{"formula": "monoclinic S2 Sc3 Se2", "sg": "C2/m", "xc": "r2SCAN", "elastic tensor component C46 [GPa]": -6.0}
{"formula": "tetragonal Cl2 Cu2 O5 Te2", "sg": "P-4", "xc": "r2SCAN", "elastic tensor component C11 [GPa]": 42.4, "elastic tensor component C12 [GPa]": 9.9, "elastic tensor component C13 [GPa]": 17.7, "elastic tensor component C33 [GPa]": 104, "elastic tensor component C44 [GPa]": 18.0, "elastic tensor component C66 [GPa]": 15.3}
{"formula": "rhombohedral Bi2 Mn1 O6 Sn1", "sg": "R3", "xc": "r2SCAN+U", "elastic tensor component C11 [GPa]": 174, "elastic tensor component C12 [GPa]": 112, "elastic tensor component C13 [GPa]": 40.3, "elastic tensor component C33 [GPa]": 114, "elastic tensor component C44 [GPa]": 28.0, "elastic tensor component C14 [GPa]": 18.8}
{"formula": "La2Bi2Ti3O12", "sg": "Fmm2", "xc": "r2SCAN", "elastic tensor component C11 [GPa]": 247, "elastic tensor component C12 [GPa]": 61.2, "elastic tensor component C13 [GPa]": 40.0, "elastic tensor component C22 [GPa]": 136, "elastic tensor component C23 [GPa]": 52.2, "elastic tensor component C33 [GPa]": 228}